First-principles data

At the DFT (r2SCAN) level, K2WO4 (space group #12) shows a computed band-gap energy of 5.24 eV.

At the an independent-particle absorption spectrum (r2SCAN, shifted to HSE06's gap) level, ScGaO3 (space group #185) shows a computed optical absorption edge minus bandgap of 0.23 eV, an optical birefringence at 589 nm of 0.021 and a refractive index n (λ = 589 nm) of 2.00.

According to phonons alone in r2SCAN, at 300 K, Zr3NiO (space group #63) has a r2SCAN electron mean free path at room temperature, including any spin-orbit correction of 2.7 nm and a phonon contribution to the electrical resistivity at room temperature of 66.65 μΩ cm.

According to Eliashberg theory (on r2SCAN's linear response, with PBEsol's spin-orbit correction), YHf2N3 (space group #164) has a Sommerfeld constant from r2SCAN with any spin-orbit coupling correction included of 5.65 mJ/(mol K²), an anisotropic Eliashberg Tc (r2SCAN, with any spin-orbit correction) of 4.9 K, an electron-phonon coupling constant of 0.60, a superconducting critical temperature Tc from the isotropic Eliashberg equations of 4.7 K, a r2SCAN pairing gap variation over the Fermi surface, with spin-orbit correction if any of 42 % and a clean-limit London penetration depth (r2SCAN, with any spin-orbit correction) of 37 nm.

At the r2SCAN, from the optical spectrum level, Y12MgNi6 (space group #204) shows a conduction-electron plasma energy of 1.43 eV.

At the hybrid DFT (HSE06) level, Rb2HgSnTe4 (space group #121) shows a lattice contribution to the thermal conductivity at room temperature, maximum over all directions (Boltzmann transport, HSE06) of 0.89 W/m-K.

According to hybrid DFT (HSE06), Ga2GeTe (space group #115) has a computed band-gap energy of 0.95 eV.

According to Boltzmann equation in PET-MAD, on a structure that the potential relaxed and DFT didn't, AlSiCN (space group #31) (temperature: 300, grain: 20) has an average κL at room temperature (MLIP, BTE) of 223.60 W/m-K, a phonon thermal conductivity in the direction of highest conductivity at room temperature from Boltzmann transport calculations with an ML potential of 249.23 W/m-K, a MLIP-BTE phonon thermal conductivity at room temperature, minimised over all directions of 204.58 W/m-K, a κL anisotropy (max/min) at room temperature from the phonon BTE with an ML potential of 1.22, a direction-averaged LTC in the isotopically pure limit at room temperature (MLP-based phonon BTE) of 228.57 W/m-K and an average phonon linewidth as a percentage of frequency at room temperature from a BTE calculation with a machine learning potential (MLP) of 0.21 %.

According to rev-vdW-DF2, altaite (PbTe) has a formation energy of -0.39 eV per atom. In the lab, it shows a formation enthalpy of -70.91 kJ/mol (altaite, 298 K).

At the DFT (r2SCAN) level, Ag2MgSiTeS3 (space group #8) shows an aa component of the lattice thermal conductivity tensor at room temperature (BTE with r2SCAN force constants) of 0.63 W/m-K, a κ_lat,b (300 K, BTE, r2SCAN) of 1.13 W/m-K, a κph ∥ c (300 K, BTE, r2SCAN) of 0.56 W/m-K, a MFP below which phonons contribute 50% of κ_lat at room temperature (r²SCAN, BTE) of 3.7 nm, a Tr(κL)/3 of the isotopically pure material at room temperature (BTE, r2SCAN functional) of 0.77 W/m-K and a r2SCAN four-phonon scattering fraction for heat-carrying modes at room temperature of 31.9 %.

At the DFT (r2SCAN) level, ScMoSi (space group #62) shows a volumetric mass density of 5.54 g/cm^3, a signed distance to the hull of all other phases (positive above) of -34 meV atom⁻¹, a cohesive energy of the solid of 5.44 eV per atom and a D(EF) of 0.50 per eV per atom.

At the r2SCAN with the coupling to phonons level, V3Al2C (space group #213) shows a Sommerfeld constant from r2SCAN with any spin-orbit coupling correction included of 10.52 mJ/(mol K²).

At the r2SCANh level, La3AlSe6 (space group #36) shows an average volume per atom of 29.6 Å³ per atom.

According to r2SCAN+rVV10, the (101) facet of SiTe2 (space group #122) (remark: may be polar) has a surface formation energy of 0.62 J m⁻².

At the DD-r2SCANH with spin-orbit coupling level, Na4PbSi2Se6 (space group #5) shows an offset of the lowest direct gap above the band gap computed with DD-r²SCANH of 0.32 eV.

According to DFT (r2SCAN), BiCd2O2(AsO4) (space group Cmc21) has a high-frequency dielectric constant ε∞ (r2SCAN) of 4.16.

At the r2SCAN+rVV10 level, NaGaTe2 (space group #140) shows an average volume per atom of 28.3 Å³ per atom.

At the hybrid DFT (HSE06) level, CaZn7O8 (space group #156) shows an n-type Fermi surface complexity factor Nv*K* from HSE06 of 1, an effective mass m* of electrons along the axis of smallest mass from the HSE06 hybrid functional of 0.27 m_0, a me* (HSE06, heaviest direction) of 0.29 m_0, an assured electron Fermi-surface complexity factor Nv*K* at the HSE06 level of 1, an assured electron density-of-states effective mass (HSE06) of 0.27 m_0 and a smallest vertical energy difference, up to 5 eV, between the electron band and the next band near the conduction band edge in HSE06 of 4.18 eV.

According to anisotropic Eliashberg theory in r2SCAN, Ca3Sn5 (space group #63) has a Tc within anisotropic Migdal-Eliashberg theory at the r2SCAN level of 0.9 K.

At the DFT (r2SCAN) level, Cu2HgSiS4 (space group #121) (carriers: holes, per-atom: 0.1) shows an Allen–Dynes log-average phonon frequency (0.1 holes/atom, r2SCAN) of 13.7 meV.

At the DFT (r2SCAN) level, CaCd2Se3 (space group #9) shows a computed Eg (direct) of 1.93 eV.

At the DFT (r2SCAN) level, OsPS (space group P21/c) shows a net magnetization of 0.00 μB/atom.

At the DFT (r2SCAN) level, Cd4MnTe5 (space group I-4) shows a Debye sound velocity of 1.76 km s⁻¹, a maximum speed of sound in any direction of 3.46 km s⁻¹, a speed of the slowest acoustic mode in its slowest direction of 1.23 km s⁻¹, a polycrystalline acoustic impedance of 18.0 MRayl and an amorphous limit of the lattice thermal conductivity at room temperature from the Cahill model of 0.33 W/m-K.

At the DFT (r2SCAN) level, SrCa2Rh (space group #63) shows an average volume per atom of 32.1 Å³ per atom.